{"compound": "RuGaH₆", "space_group": "No. 148", "method": "SevenNet-l3i5 (machine-learned potential)", "remark": "without LO-TO splitting", "top zone-centre optical mode [cm-1]": 1601}
{"compound": "Hf₂Rh₄NiPd", "space_group": "No. 65", "method": "PET-OMat-S (machine-learned potential)", "remark": "without LO-TO splitting", "top zone-centre optical mode [cm-1]": 217}